First-principles data

| compound | space group | system | theory | γ<sub>surf</sub> [J/m2] |
|---|---|---|---|---|
| InRe4C14O14I3 | C2/c | (201) surface | r2SCAN+rVV10 | 0.10 |
| CuAlTe2 | I-42d | (110) surface | r2SCAN meta-GGA | 0.39 |